Simulation summary

Crystal	Symmetry	System	Theory	Remark	Result	measured
MoWS₂Se₂	Pmc2₁	two-dimensional (2D) nanosheet, layer count 1	HSE12	-	E_vac − E_CBM 3.77 eV	-
YBiO3	C2/c	Zn substituting for Bi, 1 in 8	optPBE-vdW	doubtful: it includes the strain energy of another functional's geometry	substitutional energy 1.55 eV	-
beta-diarsenic tritelluride	R3̄m	Co incorporated on the Te sublattice (Co_Te) (3-fold site), 1/21 substitution	HSE06	-	computed largest spacing between adjacent energy levels near the Fermi level 0.524 eV; computed occupied-unoccupied gap 0.000 eV	undoped As2Te3 (amorphous): optical gap 0.83 eV (298 K, from (αħω)^1/2 extrapolation)
Si	C2/m	Al substituting for Si (site 1 of 4), 3.12% Al	HSE06	-	computed largest spacing between adjacent energy levels near the Fermi level 0.648 eV; computed occupied-unoccupied gap 0.000 eV	undoped Si (Fd-3m): band gap 1.11 eV (300 K)
(010) TiRb₂Br₄I₂ surface	C2/m	3.7 Å thick	r2SCAN	-	E_vac − E_VBM 6.32 eV	-
Pd₁₂Mn₃Sb	P4/mmm	neutral Mn-on-Pd antisite (Mn_Pd) (site 5 of 5), pure-element reservoirs, 32-atom supercell	r2SCAN+rVV10	doubtful: it includes the strain energy of another functional's geometry	formation energy -0.35 eV	-
D022 tantalum trialuminide	I4/mmm	Ag incorporated on the Ta sublattice (Ag_Ta), 1/9 substitution	r2SCAN	-	density of states N(E) averaged over approximately EF ± 0.4 eV 0.207 states/eV per atom	-
Mg4PdAg2	R-3m	Hg substituting for Ag, 1 in 8	r2SCAN+SOC	-	density of states N(E) averaged over approximately EF ± 0.4 eV 0.302 states/eV per atom	-
(101) CuScOS surface	P4/nmm	13.2 Å thick	HSE06	doubtful: the cells may differ in a second way, such as a distortion that only some of them made, so their differences needn't come from the stated change	computed band-gap energy 2.13 eV	-
Bi₂Pd₄Ca₃	C2/m	-	PET-OMat-S (machine-learned potential)	-	polycrystalline shear modulus in the Voigt-Reuss-Hill approximation 18.45 GPa; Young's modulus (Voigt–Reuss–Hill average) 49.57 GPa; isotropic Poisson ratio (VRH) 0.343; vL (polycrystal) 3.247 km/s; speed of sound (shear waves, polycrystal) 1.586 km/s; θD from the mean sound velocity 183.3 K	-
ZrSnSe4	-	neutral Se vacancy (site 1 of 3) in a sheet, 36-atom cell, from the pure elements	r2SCAN+SOC	doubtful: it includes the strain energy of another functional's geometry	formation energy 2.81 eV	-
Al₂Ag₂PtRhTi₂	P4̄m2	-	r2SCAN	-	density of states N(E) averaged over approximately EF ± 0.4 eV 0.558 states/eV per atom	-